* W adatom (single) on W(110), top layer W_3Pt in composition: GGA-PBEsol (remark: the same calculation in r2SCAN+rVV10 missed its lab check on metal adatoms; the added element's arrangement is assumed) adsorption energy from the free atom (negative if bound) -7.811 eV
* Cu monomer on Mo(110) with a quarter of the first-layer atoms replaced by Co: r2SCAN+rVV10 (remark: this method missed its lab check on metal adatoms; the added element's arrangement is assumed) adsorption energy from the free atom (negative if bound) -3.849 eV
* single In adatom on clean InP(110): GGA-PBEsol (remark: the same calculation in r2SCAN+rVV10 missed its lab check on metal adatoms) adsorption energy from the free atom (negative if bound) -2.129 eV
* a single Ru adatom on graphene under 3% of biaxial tension: GGA-PBEsol (remark: the same calculation in r2SCAN+rVV10 missed its lab check on metal adatoms) adsorption energy from the free atom (negative if bound) -2.732 eV
* Mo monomer on Co(0001) with a quarter of the first-layer atoms replaced by Si: RPBE (remark: the same calculation in r2SCAN+rVV10 missed its lab check on metal adatoms; the added element's arrangement is assumed) adsorption energy from the free atom (negative if bound) -3.217 eV
* isolated Cu adatom on Cu-doped Ta(110) (25% substitution in the first layer): RPBE (remark: the same calculation in r2SCAN+rVV10 missed its lab check on metal adatoms; the added element's arrangement is assumed) adsorption energy from the free atom (negative if bound) -3.041 eV
* gold adatom on silver (111): RPBE (remark: the same calculation in r2SCAN+rVV10 missed its lab check on metal adatoms) adsorption energy from the free atom (negative if bound) -2.129 eV
* single Cu adatom on bare rutile TiO2(110): HSE06+D3(BJ)//r2SCAN+rVV10 (remark: the same calculation in r2SCAN+rVV10 missed its lab check on metal adatoms; the program warned about an electronic state; may depend on the cell and k-mesh; depends on the slab's thickness) adsorption energy from the free atom (negative if bound) -1.451 eV
* single Ir adatom on a bilayer of Ru adopting the in-plane lattice of Ir(111): GGA-PBEsol (remark: the same calculation in r2SCAN+rVV10 missed its lab check on metal adatoms; the added element's arrangement is assumed) adsorption energy from the free atom (negative if bound) -7.138 eV
* a single Ta adatom on bare Si(100), with buckled dimers (p(2×2)): GGA-PBEsol (remark: the same calculation in r2SCAN+rVV10 missed its lab check on metal adatoms) adsorption energy from the free atom (negative if bound) -7.570 eV
* a single Al adatom on bare NiSi(010), in the setting Pnma, whose b is the shortest axis: RPBE (remark: the same calculation in r2SCAN+rVV10 missed its lab check on metal adatoms; the thin slab distorts; the surface is metastable, as it has a lower form) adsorption energy from the free atom (negative if bound) -3.800 eV
* a single Cu adatom on one layer of pseudomorphic Ni on Ru(0001): r2SCAN+rVV10 (remark: this method missed its lab check on metal adatoms; the program warned about an electronic state; the added element's arrangement is assumed) adsorption energy from the free atom (negative if bound) -3.360 eV
* a single Rh adatom on bare TiN(100): r2SCAN+rVV10 (remark: this method missed its lab check on metal adatoms; the program warned about an electronic state) adsorption energy from the free atom (negative if bound) -3.779 eV
* single Ge adatom on bare Ge(100), with buckled dimers (p(2×2)): HSE06+D3(BJ)//r2SCAN+rVV10 (remark: not checked against measurements) adsorption energy from the free atom (negative if bound) -3.379 eV
* a single B adatom on monolayer MoS2: HSE06+D3(BJ)//r2SCAN+rVV10 (remark: not checked against measurements; the adatom is metastable, as it's lower once it enters or rearranges the surface) adsorption energy from the free atom (negative if bound) -2.867 eV
* lone Rh adatom on Rh(111) strained biaxially by −1.5%: RPBE (remark: the same calculation in r2SCAN+rVV10 missed its lab check on metal adatoms) adsorption energy from the free atom (negative if bound) -3.655 eV
* isolated Ir adatom on Cu(110) under 3% biaxial tensile strain: r2SCAN+rVV10 (remark: this method missed its lab check on metal adatoms; the adatom is metastable, as it's lower once it enters or rearranges the surface) adsorption energy from the free atom (negative if bound) -5.571 eV
* isolated W atom adsorbed on the clean α-Al2O3(0001) surface: GGA-PBEsol (remark: the same calculation in r2SCAN+rVV10 missed its lab check on metal adatoms) adsorption energy from the free atom (negative if bound) -2.546 eV
* lone oxygen adatom on otherwise adsorbate-free β-Si3N4(0001): r2SCAN+rVV10 (remark: not checked against measurements; the surface is metastable, as it has a lower form) adsorption energy from the free atom (negative if bound) -3.885 eV
* lone zirconium adatom on Zr(0001): GGA-PBEsol (remark: the same calculation in r2SCAN+rVV10 missed its lab check on metal adatoms) adsorption energy from the free atom (negative if bound) -5.604 eV
* a single Ni adatom on bare AlN(10-10): GGA-PBEsol (remark: the same calculation in r2SCAN+rVV10 missed its lab check on metal adatoms; functionals disagree on its spin) adsorption energy from the free atom (negative if bound) -3.338 eV
* adsorbed Sb monomer on clean θ-TaN(0001) (Ta-terminated): r2SCAN+rVV10 (remark: not checked against measurements; the program warned about an electronic state; the slab's magnetism may be an artefact) adsorption energy from the free atom (negative if bound) -5.103 eV
* a single Ti adatom on Al(111): RPBE (remark: the same calculation in r2SCAN+rVV10 missed its lab check on metal adatoms) adsorption energy from the free atom (negative if bound) -2.966 eV
* single Ir adatom on a clean WC(0001) slab terminated by W: r2SCAN+rVV10 (remark: this method missed its lab check on metal adatoms) adsorption energy from the free atom (negative if bound) -7.338 eV
* silver adatom on titanium (0001): r2SCAN+rVV10 (remark: this method missed its lab check on metal adatoms) adsorption energy from the free atom (negative if bound) -3.019 eV